1. RuAuGe2 (Pmn2_1): PBE heat of formation -0.06 eV/atom
2. ordered EuSe0.5Te0.5 (P4/mmm): PBEsol heat of formation -1.85 eV/atom
3. EuZn2As2 (P-3m1): PBE heat of formation -0.68 eV/atom
4. Hg2AsCl (P3m1): PBE+D3(BJ) heat of formation -0.14 eV/atom
5. PtSnO2 (R-3m): PBEsol heat of formation -0.70 eV/atom
6. Ni3SSe2 (Cmcm): MACE-MPA-0 (machine-learned potential) heat of formation -0.24 eV/atom
7. InGaNAs (Cm): PBE (remark: doubtful: it includes the strain energy of another functional's geometry) heat of formation 0.01 eV/atom
8. Cs4InVP4 (I222): PBE+SOC (remark: doubtful: it includes the strain energy of another functional's geometry) heat of formation -0.57 eV/atom